SiCl₂ in Pnma, No. 62, Bi_Si, 1 in 8
functional: rVV10
remark: doubtful
total spin magnetic moment of the cell: 0.189 μB
maximum local spin moment: 0.012 μB

PbSe in P63/mmc
functional: DFT (PBEsol)
elastic stiffness coefficient c44: 40.06 GPa
Poisson's ratio from the Hill-averaged bulk and shear moduli: 0.303
longitudinal wave velocity of the polycrystalline aggregate: 3.178 km/s
S-wave velocity of the polycrystalline material: 1.691 km/s
Debye temperature derived from elastic moduli: 183.5 K
observed: PbSe (Fm-3m): Poisson's ratio 0.29 (300 K, ultrasonic pulse-echo), longitudinal speed of sound 3200 m/s, or 3.2 km/s (300 K, ultrasonic pulse-echo), transverse speed of sound 1750 m/s (300 K, ultrasonic pulse-echo), Debye temperature 138 K (200 K, calorimetric)

CrPS₃Te in C2/m, No. 12, two-dimensional (2D) nanosheet, 1 layer
functional: r²SCAN+rVV10
E_form: -0.48 eV atom⁻¹

NbI₃Br in C2/m, No. 12
functional: rVV10
V/N: 34.5 Å3/atom

Ba2YHfO6 in Fm-3m, V substituting for Hf, 1 in 4
functional: DFT (PBEsol)
density of states N(E) averaged over approximately E_F ± 0.4 eV: 0.662 states/eV per atom
spin polarization ratio near the Fermi energy: -21.99 %
total spin magnetic moment of the cell: 2.543 μB
maximum local spin moment: 0.142 μB

B₃AlNAs₂P in Amm2, No. 38
functional: hybrid DFT (HSE06)
V/N: 12.6 Å3/atom

Hg₂OS in I-42d, No. 122
functional: DFT-LDA
calculated bandgap energy: 0.00 eV

intermetallic Ca₆PdAu₅ in Cmmm, No. 65
functional: HISS
density of states N(E) averaged over approximately E_F ± 0.4 eV: 0.473 states/eV per atom

Ti₃IrO (titanium iridium oxide) in Cmcm, No. 63, (110) facet, 5.7 Å film
functional: DFT (r2SCAN)
remark: doubtful: the cells may differ in a second way, such as a distortion that only some of them made, so their differences needn't come from the stated change
vacuum work function: 2.95 eV

FeCoNi3 in R3m
functional: DFT (r2SCAN)
E_form: -0.01 eV atom⁻¹

intermetallic Nb₂RuCo₃ in P6₃/mmc, No. 194
functional: DFT (r2SCAN)
unit cell dimension a: 4.764 Å
unit cell dimension c: 8.246 Å
ρ: 9.500 g cm⁻³
⟨d_NN⟩: 2.508 Å
shortest nearest-neighbor distance: 2.311 Å

Sr₄TaTi₃O₁₂ (strontium tantalum titanium oxide) in Im-3m, No. 229, V_O⁰ (next to 1 Ta and 1 Ti), 40-atom cell, from the pure elements
functional: r²SCAN+D3(BJ)
formation energy E_f: 6.79 eV

CrSeI in Pmmn, No. 59, two-dimensional (2D) nanosheet, 1 layer
functional: r²SCAN+rVV10+SOC
ionization potential (IP): 5.64 eV

BaPdAs in P-6m2, (11-20) surface, 10.8 Å film
functional: PBEsol+SOC
vacuum work function: 3.43 eV

(11-20)-oriented Nb₂CSi surface in P6₃/mmc, No. 194, 4.8 Å film
functional: r²SCAN+D3(BJ)+SOC
density of states N(E) averaged over approximately E_F ± 0.2 eV: 0.354 states/eV per atom

(11-20)-oriented Hf₄AuC₂P surface in P-6m2, No. 187, 6.6 Å film
functional: DFT (PBEsol)
density of states N(E) averaged over approximately E_F ± 0.2 eV: 0.513 states/eV per atom

Ti₆C₃S₂ in C2/m, No. 12
functional: optB86b-vdW+U
density of states N(E) averaged over approximately E_F ± 0.4 eV: 0.496 states/eV per atom

Ni₃GeSi₂ in P2₁/m, No. 11
functional: DFT-LDA
density of states N(E) averaged over approximately E_F ± 0.4 eV: 0.320 states/eV per atom

NaSi₆ (sodium silicide) in Cmcm, No. 63
functional: DFT (r2SCAN)
E_form: 0.04 eV atom⁻¹

intermetallic Y₂Fe₂Ga in P2/m, No. 10
functional: HSEsol
V/N: 18.6 Å3/atom

intermetallic Pt₄Au₅ in I4/mmm, No. 139
functional: SG4
density of states N(E) averaged over approximately E_F ± 0.2 eV: 0.780 states/eV per atom

Au2Ag in Cmcm, neutral Ag interstitial, 36-atom cell
functional: r²SCAN+D3(BJ)-ATM
remark: doubtful
density of states N(E) averaged over approximately E_F ± 0.4 eV: 0.252 states/eV per atom

Nb3WVC5 in R3m, neutral Nb-on-V antisite, 40-atom cell
functional: hybrid DFT (HSE06)
density of states N(E) averaged over approximately E_F ± 0.4 eV: 0.331 states/eV per atom

Pd3AuSn2Sb6 in R-3, (0001) surface, 7.5 Å film
functional: DFT (r2SCAN)
surface energy σ: 0.90 J/m^2

Sc₄Sb₃Se in Cmmm, No. 65, Nb_Sb (site 1 of 2), 1 in 12
functional: hybrid DFT (HSE06)
ΔE_sub: 4.44 eV

MgAl₂Se₄ (magnesium aluminum selenide) in P-42m, No. 111, As_Se, 1 in 16
functional: hybrid DFT (HSE06)
calculated max. energy gap near E_F: 1.631 eV
calculated HOMO-LUMO energy gap ΔE_HL: 1.631 eV
total spin magnetic moment of the cell: 1 μB
maximum local spin moment: 0.425 μB

AgSbS₂ in P-1, No. 2, Cd_Ag (2-fold site), 1 in 8
functional: r²SCAN+rVV10
ΔE_sub: 0.32 eV

Ti₂VC (titanium vanadium carbide) in P6₃/mmc, No. 194, neutral vanadium antisite on the Ti site, 32-atom cell
functional: DFT (r2SCAN)
average outward displacement of the defect's nearest neighbors: -0.040 Å

(001)-oriented intermetallic YbAu₃ surface in Pmmn, No. 59, 5.2 Å film
functional: MS-PBEl
remark: doubtful: it includes the strain energy of another functional's geometry
surface energy σ: 0.63 J/m^2

HP-LaPdSn
functional: WC
remark: doubtful: it includes the strain energy of another functional's geometry
E_form: -0.96 eV atom⁻¹

Mo10Si5P in C2, neutral Mo vacancy (15-fold site), 32-atom cell
functional: DFT (r2SCAN)
average outward displacement of the defect's nearest neighbors: -0.030 Å
greatest distance moved by any host atom: 0.151 Å

CaLaPd4Ga2 in P-6m2, (11-20) surface, 8.7 Å film
functional: DFT (r2SCAN)
vacuum work function: 3.61 eV